polar orthorhombic hafnium oxide (space group Pca2₁), substitutional Ta on the Hf site neighboring substitutional Sr on the Hf site, charge -2, spin 1/2, about C1 symmetry, nucleus: O with 3 Hf at 2.12 to 2.28 Å and 1 Ta at 2.15 Å, 2.15 Å from the atom with the most spin | HSE06 hybrid DFT (remark: the electron may be partly the host's own) | principal ¹⁷O hyperfine value (smallest in size) 4.37 MHz | principal ¹⁷O hyperfine value (middle in size) -5.23 MHz | principal ¹⁷O hyperfine value (largest in size) 5.52 MHz | core-polarization part of the isotropic ¹⁷O hyperfine coupling 1.29 MHz
monoclinic ZrO2 (space group P21/c), Cl on O's site next to Hf on Zr's site, charge 0, spin 1/2, on the O site with 3 Zr at a mean 2.09 Å, about C1 symmetry, nucleus: O with 4 Zr at 2.10 to 2.30 Å, 2.1 Å from the atom with the most spin | HSE06 hybrid DFT | principal ¹⁷O hyperfine value (smallest in size) 7.00 MHz | principal ¹⁷O hyperfine value (middle in size) 9.79 MHz | principal ¹⁷O hyperfine value (largest in size) -11.6 MHz | core-polarization part of the isotropic ¹⁷O hyperfine coupling 2.98 MHz
alpha-alumina, substitutional N on the O site neighboring substitutional Mg on the Al site, charge +1, spin 1/2, about C1 symmetry, nucleus: O with 1 N at 1.42 Å, 1 Mg at 1.95 Å and 2 Al at 1.97 to 2.15 Å, 1.42 Å from the atom with the most spin | HSE06 hybrid DFT | principal ¹⁷O hyperfine value (smallest in size) 7.13 MHz | principal ¹⁷O hyperfine value (middle in size) 10.9 MHz | principal ¹⁷O hyperfine value (largest in size) -47.6 MHz | core-polarization part of the isotropic ¹⁷O hyperfine coupling 12.5 MHz
zircon-type hafnium silicate, substitutional P on the Si site neighboring substitutional P on the Si site, charge -1, spin 1/2, about C1 symmetry, nucleus: O with 1 P at 1.72 Å and 2 Hf at 2.11 to 2.12 Å, 1.72 Å from the atom with the most spin, the higher in isotropic coupling's size of 2 such | HSE06 hybrid DFT (remark: this charge is never the stable one) | principal ¹⁷O hyperfine value (smallest in size) -87.2 MHz | principal ¹⁷O hyperfine value (middle in size) -87.5 MHz | principal ¹⁷O hyperfine value (largest in size) -139 MHz | core-polarization part of the isotropic ¹⁷O hyperfine coupling 12.5 MHz
magnesium oxide (MgO), Mg-site vacancy neighboring substitutional Na on the Mg site, charge +1, spin 2, about C2v symmetry, nucleus: O with 6 Mg at 2.07 to 2.14 Å, 5.01 Å from the atom with the most spin, mean of 4 alike | HSE06 hybrid DFT | principal ¹⁷O hyperfine value (smallest in size) 0.85 MHz | principal ¹⁷O hyperfine value (middle in size) 0.87 MHz | principal ¹⁷O hyperfine value (largest in size) -3.35 MHz | core-polarization part of the isotropic ¹⁷O hyperfine coupling 1.12 MHz
tetragonal strontium titanate (space group I4/mcm), substitutional Rh on the Ti site, charge +1, spin 1, about C1 symmetry, nucleus: O with 1 Ti at 1.93 Å, 1 Rh at 1.99 Å and 2 Sr at 2.67 to 2.70 Å, 1.99 Å from the atom with the most spin | HSE06 hybrid DFT (remark: some of the distortion may be the host's own) | principal ¹⁷O hyperfine value (smallest in size) 1.94 MHz | principal ¹⁷O hyperfine value (middle in size) 3.04 MHz | principal ¹⁷O hyperfine value (largest in size) -5.56 MHz | core-polarization part of the isotropic ¹⁷O hyperfine coupling 1.17 MHz
rutile germanium dioxide (space group P4₂/mnm), substitutional Sc on the Ge site, charge 0, spin 1/2, about Cs symmetry, nucleus: O with 2 Ge at 1.82 to 1.84 Å and 1 Sc at 2.02 Å, 2.86 Å from the atom with the most spin, mean of 2 alike | HSE06 hybrid DFT | principal ¹⁷O hyperfine value (smallest in size) 0.28 MHz | principal ¹⁷O hyperfine value (middle in size) 0.46 MHz | principal ¹⁷O hyperfine value (largest in size) -9.92 MHz | core-polarization part of the isotropic ¹⁷O hyperfine coupling 2.67 MHz
quartz (silica) (space group P3₂21), K interstitial defect, charge 0, spin 1/2, about C1 symmetry, nucleus: O with 2 Si at 1.59 to 1.72 Å and 1 K at 2.46 Å, 1.72 Å from the atom with the most spin | HSE06 hybrid DFT (remark: this charge is never the stable one) | principal ¹⁷O hyperfine value (smallest in size) -22.4 MHz | principal ¹⁷O hyperfine value (middle in size) -22.7 MHz | principal ¹⁷O hyperfine value (largest in size) -30.3 MHz | core-polarization part of the isotropic ¹⁷O hyperfine coupling 1.41 MHz